Simulation summary

## Sc4CoNi2Pt in R-3m
r2SCAN results
Neel temperature: 402 K
T_MFA: 442 K
Weiss constant θ: -49 K
spin-wave bandwidth: 210 meV

## orthorhombic Y6Rh5Au in Cmmm
r2SCAN results
EFG tensor eigenvalue Vzz for Au: 1.25 ×10²¹ V/m²
ηQ(Au): 0.38
magnitude of e²qQ/h at the Au site: 16.5 MHz
highest pure quadrupole resonance frequency of gold: 8.48 MHz

## Bi5Ge2O12 in C2/m
r2SCAN results
net magnetization: 0.0 μ_B/atom

## tetragonal LaTiIr2Zn in I-4m2, 193Ir Mössbauer spectroscopy
r2SCAN results
electric quadrupole splitting at the iridium nucleus: -3.75 mm/s
EFG tensor eigenvalue Vzz for Ir: -23.1 ×10²¹ V/m²
ηQ(Ir): 0.57

## rhombohedral MgZr(SO4)3 in R3c
r2SCAN results
dE_g/dP: 1.6 meV/GPa
computed band gap volume deformation potential: -0.06 eV
computed aV (lowest direct gap): 0.54 eV

## monoclinic Ba6Pd3Au in P21/m
r2SCAN results
EFG tensor eigenvalue Vzz for Au: -7.23 ×10²¹ V/m²
ηQ(Au): 0.06
magnitude of e²qQ/h at the Au site: 95.6 MHz
highest pure quadrupole resonance frequency of gold: 47.8 MHz

## triclinic LiMoCl6 in P1
r2SCAN+U+rVV10 results
Mo–Cl nearest-neighbor distance: 2.25 Å
Li–Cl nearest-neighbor distance: 2.46 Å

## tetragonal Nb2CoPt in P4/mmm
r2SCAN results
magnitude of e²qQ/h at the Co site: 4.11 MHz
highest pure quadrupole resonance frequency of cobalt: 0.881 MHz
EFG tensor eigenvalue Vzz for Pt: -6.45 ×10²¹ V/m²
ηQ(Pt): 0.00

## antimonselite (Sb2Se3)
revTPSS results
lattice parameter along the a axis: 12.000 Å
b lattice parameter: 3.980 Å
c lattice constant: 11.578 Å
measured: a = 11.68 Å (300 K, on the paper's own axes)

## hexagonal La2PtSi3 in P6/mmm
r2SCAN results
EFG tensor eigenvalue Vzz for Pt: 30.6 ×10²¹ V/m²
ηQ(Pt): 0.00
ηQ(Si): 0.08

## orthorhombic AuP2 in Cmmm, 197Au Mössbauer spectroscopy
r2SCAN results
electric quadrupole splitting at the gold nucleus: 3.97 mm/s
EFG tensor eigenvalue Vzz for Au: 37.2 ×10²¹ V/m²
ηQ(Au): 0.18

## scheelite LuVO4, Vac(O) defect
r2SCAN with HSE06 band edges results
number of unpaired electrons per defect of charge 0: 2

## 1L-Bi2Se3 in contact with W(111)
r2SCAN+rVV10 with HSE06 band edges results
remark: the sheet didn't stay whole; this method failed a lab check: a barrier's change between two contacts, against spectra
electron injection barrier: -0.596 eV

## monoclinic AuSBr in P21/c, 197Au Mössbauer spectroscopy
r2SCAN+rVV10 results
electric quadrupole splitting at the gold nucleus: 1.04 mm/s
EFG tensor eigenvalue Vzz for Au: 9.62 ×10²¹ V/m²
ηQ(Au): 0.30

## hexagonal BeS in P63mc, mobile electrons
r2SCAN+SOC results
Seebeck coefficient α for a doping density of 1e+18/cm³ at 600 K: -567 μV K⁻¹
Seebeck coefficient α for a doping density of 1e+19/cm³ at 600 K: -370 μV K⁻¹
Seebeck coefficient α for a doping density of 1e+20/cm³ at 600 K: -177 μV K⁻¹
Seebeck coefficient α for a doping density of 1e+21/cm³ at 600 K: -53 μV K⁻¹

## monoclinic Sr5Ti2N6 in C2/c, Sr(i) defect, in the growth that favours it most
r2SCAN with HSE06 band edges results
remark: further charges may be stable
E_form (EF at midgap): 0.49 eV

## hexagonal Y6MnGa2 in P-62m
r2SCAN results
universal elastic anisotropy index: 0.71

## orthorhombic BaZrF6 in Cmme, V(F) defect, site 16o at 0.19 0.13 0.75
r2SCAN with HSE06 band edges results
trap depth Ec − Et (−1/0): 0.42 eV

## orthorhombic MnAuSe2 in Ibam
r2SCAN+rVV10 results
magnitude of e²qQ/h at the Au site: 529 MHz
highest pure quadrupole resonance frequency of gold: 270 MHz

## rhombohedral PtS2 in R-3m
r2SCAN+rVV10 and r2SCAN results
hole polaron effective mass: 1.5 m₀

## tetragonal Y4Si2O7S3 in I41/amd, mobile electrons
r2SCAN+SOC results
Seebeck coefficient α for a doping density of 1e+21/cm³ at 900 K: -70 μV K⁻¹

## amorphous SiO2/largely crystalline HfO2 with an oxide layer of 75% Mo and 25% Te
r2SCAN results
remark: a learned potential made the glass; the threshold shift missed its lab check
energy relative to the crystalline oxide, normalised per cation: -0.113 eV

## ZnWO4 in P2/c, interstitial Zn
DD-RSH-CAM results
remark: further charges may be stable
trap level Et − Ev (0/+1): 4.36 eV
trap depth Ec − Et (0/+1): 1.13 eV

## 6H-SiC, mobile electrons
HSE06+SOC results
Seebeck coefficient α for a doping density of 1e+21/cm³ at 900 K: -106 μV K⁻¹

## monoclinic Gd(OH)2Cl in P21/m
r2SCAN+SOC results
μ_orb of Gd (spins ∥ [1 0.03 0.08]): 0.014 μB
μ_orb of Gd (spins ∥ [0.30 0.67 1]): 0.014 μB

## monoclinic Li2AgNpSe4 in P2/m
r2SCAN results
g(EF): 0.37 per eV per atom

## AlIrO4 in Cmmm, 193Ir Mössbauer spectrum
r2SCAN results
Ir IS vs. Ir metal: 0.07 mm/s
electric quadrupole splitting at the iridium nucleus: 2.87 mm/s
EFG tensor eigenvalue Vzz for Ir: 17.0 ×10²¹ V/m²
ηQ(Ir): 0.77

## FeCoSb4 in P2/m
r2SCAN+SOC results
magnetocrystalline anisotropy energy per unit volume: 0.15 MJ/m³
magnetic anisotropy ΔE: 0.057 meV per magnetic atom

## cubic InN in F-43m, S(N) defect, in equilibrium with the phases into which the crystal would decompose
r2SCAN with HSE06 band edges results
remark: further charges may be stable; Its formation energy is below zero at every Fermi level, so either the crystal takes up this defect in bulk, or a competing phase that would limit it isn't listed
E_form (EF at midgap): -0.51 eV

## cubic Nb6CoAl in Pm-3
r2SCAN results
Weiss constant θ: 8.9 K

## orthorhombic TiFe3 in Cmcm
r2SCAN+SOC results
mL(Ti) with spins along the c direction: -0.019 μB
mL(Ti) with spins along the a direction: -0.019 μB

## monoclinic Sr4IrGe in C2/c
r2SCAN results
net magnetization: 0.0 μ_B/atom